DFT results

compound & space group & case & theory & remark & result \\
\hline
AlLaCa$_2$N & P4/mmm, No. 123 & neutral lanthanum on the aluminum site, 30 atoms per supercell, pure elements as reference & SevenNet-l3i5 (machine-learned potential) & - & formation enthalpy 1.86 eV \\
CuUC$_2$ & P4/nmm, No. 129 & - & r²SCAN & - & density of states N(E) averaged over approximately E$_F$ ± 0.2 eV 0.397 states/eV per atom; spin polarization P close to the Fermi level 30.80 %; largest single-site spin moment (m$_{max}$) 1.111 μB \\
MoWSe$_3$Te & P$\bar{6}$m2, No. 187 & neutral tellurium on the tungsten site, 48-atom host supercell & vdW-DF2 & doubtful: the moment doesn't fit the electron count, so bands are partly filled on this k-mesh & calculated occupied-unoccupied gap 0.000 eV \\
Ag$_3$NaK$_2$C$_6$N$_6$ & P$\bar{3}$1m, No. 162 & silicon dopant on a carbon site, 1/12 substitution & r²SCAN & - & substitution energy 1.67 eV \\